Calculated properties

SiHCl3 adsorbed on Ni-terminated δ-Ni2Si(100) (axes b < a < c) was studied in optB88-vdW//rev-vdW-DF2 (remark: the same calculation in rev-vdW-DF2 missed its lab check; some starts fell apart, so it may be short-lived), where its adsorption energy (negative values indicate binding) equals -1.52 eV and its formation energy (gas-phase references: HCl, SiH₄, H₂) equals -4.01 eV.
Ru(101̄1) with adsorbed O₂ was studied in RPBE//rev-vdW-DF2 (remark: the same calculation in rev-vdW-DF2 missed its lab check; some starts fell apart, so it may be short-lived), where its adsorption energy (negative values indicate binding) equals -1.76 eV and its ΔE_form (ref. H₂O(g) and H₂(g)) equals 2.96 eV.
the Si-terminated MoSi₂(101̄1) slab (hexagonal bulk structure) with SiCl₄ adsorbed was studied in r2SCAN+rVV10//rev-vdW-DF2 (remark: the same calculation in rev-vdW-DF2 missed its lab check), where its adsorption energy (negative values indicate binding) equals -0.43 eV and its formation energy (gas-phase references: HCl, SiH₄, H₂) equals -3.76 eV.
Within ωB97M-V//r2SCAN+rVV10, C₂H₆ adsorbed on CH₃-terminated Si(111), with one CH₃ on each top Si atom (molecular adsorption, coverage 0.87 nm⁻²) (remark: not checked against measurements) is found to have an E_ads (negative for stable adsorption) of -0.18 eV.